Calculations on RbAlBP2O8(OH) (space group P21/c) with r2SCAN yield an elastic constant (C44) of 31.0 GPa, an elastic constant (C55) of 38.6 GPa, an elastic constant (C66) of 60.6 GPa, an elastic constant (C15) of 14.7 GPa, an elastic constant (C25) of 18.7 GPa and an elastic constant (C35) of 9.1 GPa. With r2SCAN, we obtain for Y2PdCuGa4 (space group Amm2) an elastic constant (C11) of 167 GPa, an elastic constant (C12) of 86.7 GPa, an elastic constant (C13) of 44.4 GPa, an elastic constant (C22) of 181 GPa, an elastic constant (C23) of 58.2 GPa and an elastic constant (C33) of 186 GPa. With r2SCAN, we obtain for BaCaFeN2 (space group C2/m) an elastic constant (C46) of 0.4 GPa. With r2SCAN, we obtain for BaPtCd2 (space group Cmcm) an elastic constant (C11) of 86.1 GPa, an elastic constant (C12) of 28.0 GPa, an elastic constant (C13) of 54.7 GPa, an elastic constant (C22) of 56.1 GPa, an elastic constant (C23) of 22.2 GPa and an elastic constant (C33) of 71.8 GPa. With r2SCAN+U, we obtain for In3WO7 (space group P1) an elastic constant (C11) of 254 GPa, an elastic constant (C12) of 127 GPa, an elastic constant (C13) of 135 GPa, an elastic constant (C22) of 247 GPa, an elastic constant (C23) of 128 GPa and an elastic constant (C33) of 295 GPa. Calculations on Ba2Ga2SiO7 (space group P21) with r2SCAN yield an elastic constant (C11) of 141 GPa, an elastic constant (C12) of 63.4 GPa, an elastic constant (C13) of 62.3 GPa, an elastic constant (C22) of 163 GPa, an elastic constant (C23) of 73.3 GPa and an elastic constant (C33) of 161 GPa. With r2SCAN, we obtain for Mo3Al2Ge4 (space group C2) an elastic constant (C46) of -2.3 GPa. With r2SCAN, we obtain for CaLa3Au2 (space group Pmc21) an elastic constant (C44) of 11.0 GPa, an elastic constant (C55) of 20.3 GPa and an elastic constant (C66) of 16.9 GPa.